Q: What does rev-vdW-DF2 give for CH3CH(CH3)NCHCHNC(CH2)CH3* on Al/Co-terminated CoAl(110)?
A: The d_min(C–Co), adsorbate C to surface Co is 2.01 angstrom, the d_min(C–Al), adsorbate C to surface Al is 2.37 angstrom, the d_min(H–Co), adsorbate H to surface Co is 1.73 angstrom, the d_min(N–Al), adsorbate N to surface Al is 1.92 angstrom, the d_min(N–Co), adsorbate N to surface Co is 2.01 angstrom and the length of the C–H bond in the adsorbed state is 1.18 angstrom.

Q: What does vdW-DF2 give for trifluoroacetylacetone (enol) adsorbed on bare Co(0001) (coverage 1.19 per nm², intact)?
A: The d_min(C_ads-Co_surf) is 2.05 angstrom.

Task: estimate the rev-vdW-DF2 result for SiICH2CHCH2* on Co/Si-terminated CoSi(100).
Answer: d_min(C–Co), adsorbate C to surface Co 2.09 angstrom, d_min(Si–Co), adsorbate Si to surface Co 2.23 angstrom, shortest Si_ads–Si_surf distance 2.63 angstrom, d_min(I–Co), adsorbate I to surface Co 2.64 angstrom, d_min(I–Si), adsorbate I to surface Si 3.11 angstrom and d_max(C-C) within the adsorbate 1.50 angstrom

Q: What does vdW-DF2 give for Mo(CO)6 on clean CoSi2(111) with a Si-Co-Si trilayer termination (adsorbed without dissociation, 0.91/nm²) (remark: at best metastable, as a reacted form is lower in r2SCAN+rVV10)?
A: The d_min(C_ads-Co_surf) is 1.89 angstrom.